crystal; system; functional; remark; activation barrier from the adsorbed reactant [eV]; reverse activation barrier from the separately adsorbed products [eV]
reaction Ir(cyclo[C(CHCH3)CHCHCHCH])* → Ir* + cyclo[C(CHCH3)CHCHCHCH]* on Ir(111) precovered with 5.8 O per nm²; supercell area of 1.03 nm²; rev-vdW-DF2; "this method missed its lab check on clean surfaces' barriers; the path may rise further; only an estimate, as no saddle converged"; 1.62; 1.94